crystal, functional, Yb spin moment [μB], experiment
rock-salt YbP, vdW-DF2, 0.00, ordered moment = 0.79 μB (for Yb)